SCC-DFTB (tight binding) predicts that diamond (C) (under uniaxial strain of +1.2% in the [111] direction) has an energy relative to the unstrained cell of 3.341 meV/atom and a uniaxial stress, positive in tension of 15.63 GPa. r²SCAN gives GaAl6As7 (I-4m2, No. 119) (remark: doubtful) a mean electron mass of 0.33 m_e. GGA-PBEsol predicts that RbK2InCl4 (P2/m, No. 10) (+1.5% (001) biaxial strain) (remark: without LO-TO splitting) has a top optical phonon of 144 cm-1. GGA-PBEsol gives RuIr (P-6m2, No. 187) a resistivity from phonons at 300 K (in the basal plane) of 8.201 μΩ cm, a resistivity from phonons at 300 K (along c) of 7.739 μΩ cm, an electron-phonon coupling constant λ of 0.430 and an electrons' mean free path at 300 K of 6.957 nm. RPA@r2SCAN predicts that WCoCu (Imm2, No. 44) has an energy of formation of 0.2 eV/atom. r²SCAN predicts that Rb2Zn2OSe2 (C2/m, No. 12) (under uniaxial strain of +1% in the [100] direction) (remark: without LO-TO splitting) has a top optical phonon of 638 cm-1. PET-OMat-S (machine-learned potential) gives Hf2NiAl3 (R-3m, No. 166) a lowest optical phonon at the zone centre (negative if imaginary) of 106.9 cm⁻¹. SCAN+rVV10 gives VS2 (R3m) (-3.6% uniaxial strain along [1-100], other dimensions held) a net moment of 0.3 μB/atom. PET-OMat-S (machine-learned potential) predicts that BaLaPd2Sb2 (P-3m1, No. 164) has an energy of formation of -1.0 eV/atom. r2SCAN+SOC gives Y3PdHg2 (P-3m1) a density of states within about 0.2 eV of the Fermi level of 0.527 states/eV per atom. GGA-PBEsol gives MgCd3SeTe3 (R3m, No. 160) a volume of 32 Å³/atom. r²SCAN predicts that CdZn3Se3Te (P3m1, No. 156) (under uniaxial strain of -0.75% in the [11-20] direction) has a lowest optical phonon at the zone centre (negative if imaginary) of 27.24 cm⁻¹. rVV10 predicts that ZnN6 (P21/c) has a lowest optical phonon at the zone centre (negative if imaginary) of 31.24 cm⁻¹. LDA predicts that Zr3C (Immm, No. 71) has an energy of formation of -0.4 eV/atom. HSE predicts that La8Se11S (Pm, No. 6) has an energy of formation of -2.3 eV/atom. GGA-PBEsol gives TaZnGaGe (I-4m2) a phonon-limited resistivity at 300 K of 35 μΩ cm. r2SCAN+SOC predicts that Pb4Cd2Se5Te (P-3m1, No. 164) has a calculated band gap of 0.2 eV. r2SCAN+D3(BJ)-ATM predicts that SiGeO4 (P1, No. 1) (remark: doubtful: it includes the strain energy of another functional's geometry) has an energy of mixing from GeO2 and SiO2 in the C2 structure of 10.65 meV/atom. OFR2 gives YCu2Si (P63/mmc, No. 194) a density of states within about 0.2 eV of the Fermi level of 0.493 states/eV per atom. LDA predicts that GaBr2I (P-1, No. 2) (remark: without LO-TO splitting) has a top optical phonon of 319 cm-1. HSE predicts that TaTiSi2C4 (P3m1, No. 156) has a lowest optical phonon at the zone centre (negative if imaginary) of 80.53 cm⁻¹. GGA-PBEsol predicts that ZnHgO2 (R-3m, No. 166) has a lowest optical phonon at the zone centre (negative if imaginary) of 94.04 cm⁻¹. GGA-PBEsol gives RuRh4Ti5 (P4/mmm, No. 123) (remark: without LO-TO splitting) a top optical phonon of 295 cm-1. HSE gives D022 TaNi3 (I4/mmm) (-3.6% biaxial strain in the (001) plane, other dimensions held) a calculated band gap of 0.0 eV.